Calculated properties

Within r2SCAN+U, hexagonal Na5V3F12 (space group P-62m) is found to have a Bader volume averaged over Na sites of 8.1 Å^3, a Bader volume averaged over V sites of 9.4 Å^3 and a Bader volume averaged over F sites of 14.4 Å^3.

Within r2SCAN, monoclinic Li2AgPaS4 (space group P2/m) is found to have a Bader volume averaged over Li sites of 3.9 Å^3, a Bader volume averaged over Ag sites of 18.1 Å^3, a Bader volume averaged over Pa sites of 18.5 Å^3 and a Bader volume averaged over S sites of 28.3 Å^3.

hexagonal KNaS2 (space group P-62m) was studied in r2SCAN+rVV10, where its Bader volume averaged over K sites equals 20.9 Å^3, its Bader volume averaged over Na sites equals 10.5 Å^3 and its Bader volume averaged over S sites equals 36.3 Å^3.

rhombohedral LaCuAu4Al2 (space group R-3m) was studied in r2SCAN, where its Bader volume averaged over La sites equals 22.0 Å^3, its Bader volume averaged over Cu sites equals 11.0 Å^3, its Bader volume averaged over Au sites equals 25.4 Å^3 and its Bader volume averaged over Al sites equals 8.5 Å^3.

Within r2SCAN+rVV10, C24H40CoN2Si2 (space group P-1) is found to have a Bader volume averaged over N sites of 10.5 Å^3, a Bader volume averaged over H sites of 7.1 Å^3, a Bader volume averaged over Co sites of 10.9 Å^3, a Bader volume averaged over Si sites of 4.5 Å^3 and a Bader volume averaged over C sites of 11.5 Å^3.

ScFeAl (space group Amm2) was studied in r2SCAN, where its Bader volume averaged over Sc sites equals 11.8 Å^3, its Bader volume averaged over Fe sites equals 19.8 Å^3 and its Bader volume averaged over Al sites equals 17.1 Å^3.

Within r2SCAN+U, rock-salt manganese(II) oxide (space group Fm-3m) is found to have a Bader volume averaged over Mn sites of 9.5 Å^3 and a Bader volume averaged over O sites of 12.4 Å^3.

monoclinic HfIrZn11 (space group C2/m) was studied in r2SCAN, where its Bader volume averaged over Hf sites equals 16.3 Å^3, its Bader volume averaged over Ir sites equals 20.4 Å^3 and its Bader volume averaged over Zn sites equals 13.9 Å^3.

hexagonal La5Sn3N (space group P63/mcm) was studied in r2SCAN, where its Bader volume averaged over La sites equals 24.7 Å^3, its Bader volume averaged over Sn sites equals 42.3 Å^3 and its Bader volume averaged over N sites equals 17.0 Å^3.

CrSn2O5 (space group P-1) was studied in r2SCAN+U, where its Bader volume averaged over Cr sites equals 10.1 Å^3, its Bader volume averaged over Sn sites equals 10.7 Å^3 and its Bader volume averaged over O sites equals 13.4 Å^3.

LaPtGe (space group P-6m2) was studied in r2SCAN, where its Bader volume averaged over La sites equals 21.5 Å^3, its Bader volume averaged over Pt sites equals 26.5 Å^3 and its Bader volume averaged over Ge sites equals 21.0 Å^3.

triclinic C14H24N2O16S2 (space group P-1) was studied in r2SCAN+rVV10, where its Bader volume averaged over C sites equals 9.5 Å^3, its Bader volume averaged over H sites equals 3.0 Å^3, its Bader volume averaged over O sites equals 17.4 Å^3, its Bader volume averaged over N sites equals 11.9 Å^3 and its Bader volume averaged over S sites equals 5.1 Å^3.